Calculated properties

An In atom (neighbours O at 2.08, 2.09, 2.12 and 2.50 Å; H at 1.92 Å; nearest metal Ga at 3.21 Å; 1.92 Å from the defect) at an O vacancy holding one H (charge +1; as H on metal; the missing O was bonded to 3 In; nearest metals In at 2.2 Å, In at 2.2 Å, In at 3.0 Å, Zn at 3.2 Å and In at 3.7 Å) in a-InGaZnO$_4$ (low density, 4.75 g/cc) was studied in HSE06 ΔSCF on r2SCAN geometries (remark: not checked against measurements; a learned potential made the glass; without the cell's charged background, about 0.2 eV higher per unit of positive charge), where its XPS chemical shift ΔE$_b$ of the In 3d level relative to its mean in the defect-free film equals 0.37 eV.

Within transition-state theory on r2SCAN+rVV10, the etch step (*O)3SiF + HF(g) → (*O)2SiF2 + *OH (HF breaking the Si-O back bond) on amorphous SiO$_2$ with 1.4 × 10¹⁴ free OH groups/cm² (at the Si that starts bonded to F at 1.58, O at 1.62, O at 1.64 and O at 1.66 Å, whose 1.66 Å bond breaks, 1.45 nm² cell) (remark: this method missed its lab check on barriers; one patch of a glass that a learned potential made; one site of one small amorphous model; the surface is metastable, as it has a lower form) is found to have a log₁₀ of the barrier-crossing rate (s⁻¹ per free site) from the gas phase at 25 °C and 1 Torr of -2.0, a log₁₀ of the barrier-crossing rate (s⁻¹ per free site) from the gas phase at 250 °C and 1 Torr of -0.1, a log₁₀ of the barrier-crossing rate (s⁻¹ per free site) from the gas phase at 600 °C and 1 Torr of 0.9, a log10 k (k in s⁻¹, reaction from the adsorbed state, 25 °C) of 0.4, a log10 k (k in s⁻¹, reaction from the adsorbed state, 250 °C) of 5.4 and a log10 k (k in s⁻¹, reaction from the adsorbed state, 600 °C) of 8.0.